Simulation summary

Sr₄N₂HBr [No. 166], C incorporated on the N sublattice, 1 in 8 / r2SCAN / total spin magnetic moment of the cell: 1 μB / highest spin magnetic moment among all atomic sites: 0.644 μB
Cd₃MgSSe₃(010) surface [No. 8], 4.2 Å film / HSE06 / valence band maximum below the vacuum level: 6.66 eV
AlIn₂ScO₆ [No. 12], N incorporated on the O sublattice (3-fold site), 1 in 24 / LDA / total spin magnetic moment of the cell: 1 μB / highest spin magnetic moment among all atomic sites: 0.872 μB
sanguite (potassium copper trichloride) / PBEsol (remark: not the ground state; doubtful) / magnetic moment per atom: 0.20 μB/atom
Ru₂Si [No. 62], Pb incorporated on the Ru sublattice (site 1 of 2), 6.25% Pb / HSE06 / density of states N(E) averaged over approximately EF ± 0.4 eV: 0.438 states/eV per atom
AlGa₂Sb₃(100) surface [No. 36], 19.4 Å film / r2SCAN / EA: 3.77 eV
Pd₁₂TiLa₃ [No. 123], neutral Pd vacancy (site 3 of 5), 32-atom cell / TASK / density of states N(E) averaged over approximately EF ± 0.4 eV: 0.248 states/eV per atom
CoCrFeO4 [Imma], neutral Co-on-Cr antisite, 28-atom cell / r2SCAN (remark: not the ground state) / density of states N(E) averaged over approximately EF ± 0.4 eV: 0.486 states/eV per atom / degree of spin polarisation around EF: -5.09 % / total spin magnetic moment of the cell: 43.73 μB / highest spin magnetic moment among all atomic sites: 3.859 μB
corundum-type V2O3 [R-3c] / MS2 / density of states N(E) averaged over approximately EF ± 0.4 eV: 0.272 states/eV per atom / degree of spin polarisation around EF: 97.42 % / highest spin magnetic moment among all atomic sites: 1.864 μB; vs experimental value: ordered moment 1.2 μB (for V)
NbTa₂ [No. 139] / r2SCAN / unit cell dimension a: 3.305 angstrom / cell parameter along the c axis: 9.907 angstrom / calculated density: 13.96 g/cm³ / mean NN distance: 2.853 angstrom / closest atom–atom distance: 2.853 angstrom
Ni₃Mn₂Si [No. 194], Cu incorporated on the Si sublattice, 1 in 6 / r2SCAN / ΔE_sub: 2.02 eV
Cu₃PSSe₃ [No. 8], Cl incorporated on the Se sublattice (site 1 of 2), 1 in 12 / PBEsol / ΔE_sub: -0.26 eV